Computed values

With PBE+D3(BJ), we obtain for NbWSe₄ (No. 187) a lattice parameter a of 3.348 Å and a c of 12.65 Å.